DFT results

| compound | case | functional | remark | total electron-impact ionization cross section Q_ion(70 eV) [Å²] | total electron-impact ionization cross section Q_ion(100 eV) [Å²] | total electron-impact ionization cross section Q_ion(200 eV) [Å²] | total electron-impact ionization cross section Q_ion(500 eV) [Å²] | total electron-impact ionization cross section Q_ion(1000 eV) [Å²] |
|---|---|---|---|---|---|---|---|---|
| gaseous PtBr2(CO) | name: dibromo(carbonyl)platinum | binary-encounter-Bethe (BEB) theory on Hartree-Fock orbitals with an ωB97M-V threshold | not checked against measurements; Hartree-Fock's electronic state may differ from DFT's | 14.9 | 14.5 | 11.5 | 6.82 | 4.15 |
| gaseous GaCl(NEtMe) | name: chloro(ethylmethylamido)gallium | binary-encounter-Bethe (BEB) theory on Hartree-Fock orbitals with an ωB97M-V threshold | not checked against measurements | 16.0 | 15.6 | 12.5 | 7.52 | 4.64 |